Simulation summary

crystal & symmetry & functional & remark & result & measured \\
\hline
rhombohedral TaSi5C6 & R3, No. 146 & PET-OMAD-S (machine-learned potential) & - & elastic stiffness constant C44 119.2 GPa; ν_H 0.240; longitudinal sound velocity v_l (polycrystalline) 8.663 km s⁻¹; transverse elastic wave velocity in the polycrystal 5.065 km s⁻¹; Debye temperature Θ_D from the average sound velocity 752.0 K & - \\
trigonal InGaSb2 & P3m1, No. 156 & PBE & doubtful & elastic stiffness constant C44 18.58 GPa; ν_H 0.261; empirically predicted hardness H_V 3.398 GPa; longitudinal sound velocity v_l (polycrystalline) 3.606 km s⁻¹; transverse elastic wave velocity in the polycrystal 2.052 km s⁻¹; Debye temperature Θ_D from the average sound velocity 211.2 K & - \\
trigonal InAl5P6 & P3m1, No. 156 & PET-OMAD-S+D3(BJ) (machine-learned potential) & - & elastic stiffness constant C44 34.49 GPa; ν_H 0.297; empirically predicted hardness H_V 5.976 GPa; longitudinal sound velocity v_l (polycrystalline) 6.859 km s⁻¹; transverse elastic wave velocity in the polycrystal 3.686 km s⁻¹; Debye temperature Θ_D from the average sound velocity 446.3 K & - \\
tetragonal AlScGaN3 & I4mm, No. 107 & PET-OMAD-S (machine-learned potential) & - & elastic stiffness constant C44 184.7 GPa; ν_H 0.216; longitudinal sound velocity v_l (polycrystalline) 8.886 km s⁻¹; transverse elastic wave velocity in the polycrystal 5.345 km s⁻¹; Debye temperature Θ_D from the average sound velocity 823.9 K & - \\
NbTe4 & P4/mcc & PBE & - & elastic stiffness constant C44 12.18 GPa & - \\
face-centered cubic platinum & - & PBE+rVV10L & - & elastic stiffness constant C44 69.65 GPa; ν_H 0.395; longitudinal sound velocity v_l (polycrystalline) 4.031 km s⁻¹; transverse elastic wave velocity in the polycrystal 1.676 km s⁻¹; Debye temperature Θ_D from the average sound velocity 226.6 K & C44 = 76.5 GPa (fcc), Poisson's ratio = 0.377, longitudinal speed of sound = 4.15 km/s, transverse speed of sound = 1.72 km/s, Debye temperature = 229 K \\
Ca2TiMnO6 & P4/mmm & PET-OMat-S (machine-learned potential) & not the ground state & elastic stiffness constant C44 92.23 GPa & - \\
hexagonal Co2AgTi & P-6m2, No. 187 & EAM (force field) & - & elastic stiffness constant C44 43.25 GPa; ν_H 0.344; longitudinal sound velocity v_l (polycrystalline) 4.993 km s⁻¹; transverse elastic wave velocity in the polycrystal 2.437 km s⁻¹; Debye temperature Θ_D from the average sound velocity 335.2 K & - \\